Crystal; Symmetry; Case; Method; Remark; Mean density of states in a window of roughly ±0.2 eV centred on EF [states/eV per atom]
Zr4GeC2S; P-6m2; (11-20) surface, 5.0 Å film; r2SCAN+D3(BJ); -; 0.501
Au2TiZn2; #63; (110)-oriented surface, 8.2 Å slab; r2SCAN-L; -; 0.712
As2HfNi; #129; (100)-oriented surface, 5.7 Å slab; HISS; -; 0.316
S8Sn2TaTi; #10; two-dimensional structure, 3-layer stack; optPBE-vdW; doubtful: the cells may differ in a second way, such as a distortion that only some of them made, so their differences needn't come from the stated change; 0.193
AgAl2Cu3; #156; (11-20)-oriented surface, 6.9 Å slab; DFT (PBEsol); doubtful; 0.334
AgBa; -; (010)-cut slab, ≈10-Å-thick layer; DFT (r2SCAN); -; 0.677
NPtScTi2; #140; (100)-oriented surface, 11.4 Å slab; hybrid DFT (HSE06); -; 0.263
Hf5In3; #123; (110)-oriented surface, 10.9 Å slab; hybrid DFT (HSE06); -; 0.729